Simulation summary

Compound; Case; Functional; Remark; Mean length of the stretching bonds [Å]
OH-covered monoclinic HfO2(-111) (2.3 terminal OH nm⁻², 2.3 bridging OH nm⁻²); "band of the Hf-O stretch of O bonded to two Hf and Ru (the lower in wavenumber of 2 such; one mode per cell) at the reacting site after the step O-H* + RuCp2 → O-Ru(C5H5)* + CpH, 1.3 nm² cell"; PBEsol; the product may have lower forms; 2.045
NH2/NH-terminated β-Si3N4(0001) (6.0 NH2 nm⁻², 6.0 NH nm⁻²); band of the N-H stretch of NH bonded to two Si (one mode per cell) at the reacting site after the step N-H* + HfBr4 → N-HfBr3* + HBr, 1.5 nm² cell; rev-vdW-DF2; the product may have lower forms; 1.023